DFT results

With LDA, we obtain for S (space group I4/mmm) a density of states within about 0.2 eV of the Fermi energy of 0.297 states/eV per atom and an average electron speed at the Fermi level of 9.480 10⁵ m/s.
Calculations on TeP₂O₆F₂ (space group No. 147) with rev-vdW-DF2 yield a V/N of 14.4 Å3/atom.
With r2SCAN, we obtain for the strontium magnesium tin oxide SrMg₅Sn₂O (space group No. 8) a computed VBM–CBM gap of 0.00 eV.
Calculations on Cs₂KCrBrCl₅ (space group No. 107) with r2SCAN yield a formation energy from the elements of -1.97 eV per atom.
Calculations on Hf₂ZrSe₄Te₂ (space group No. 164) (under biaxial strain of +1.5% in the (0001) plane, other dimensions fixed) with HSE03 (remark: doubtful: the smearing may have much effect on the result) yield a computed direct band gap of 0.679 eV.
Calculations on the lithium scandium nickel silicide LiScNiSi (space group No. 216) with PBEsol yield a formation energy from the elements of -0.69 eV per atom.
Calculations on Sc₄Sb₂PSe (space group No. 123) with HSE06 yield a computed VBM–CBM gap of 0.00 eV.
With r2SCAN, we obtain for the Ba-Rh-Sn compound BaRh₃Sn₂ (space group No. 191) (-1% (112̄0) biaxial strain) a relative change in the (112̄0) interplanar spacing of 0.882 %.
With HSE06, we obtain for the scandium zinc aluminum oxide ScZn₃AlO₆ (space group No. 160) a computed VBM–CBM gap of 3.85 eV.
Calculations on Ge₅Si₂ (space group No. 160) (P = 6 GPa) with r2SCAN yield a harmonic average of the effective mass of holes over crystal directions of 0.133 m0.
Calculations on Ti₄Cr₃C₂N₅ (space group No. 160) (at the lattice parameters of Hf₄Cr₃C₂N₅) with PBEsol+DMFT yield a maximum PM-phase persistent d-shell moment of 3.012 μ_B and an instantaneous d-shell moment (maximum over sites) of 3.307 μ_B.
With MACE-MPA-0+D3(BJ) (machine-learned potential), we obtain for ordered Mg₀.₅Zn₀.₅O (space group No. 156) an energy per atom referenced to the Pna21 structure of 4.86 meV atom⁻¹.